DFT results

Formula; Symmetry; System; Functional; Result
Cs4Mo3O10(OH)2; P1; -; r²SCAN; "self-trapping energy EST for electrons 1.71 eV; electron polaron level below the CBM 3.78 eV; Mo-centered electron polaron level depth 3.78 eV"
YB₆ (yttrium boride); Pm3̄m; (211) surface plane; GGA-PBE; surface energy per unit area 1.88 J/m2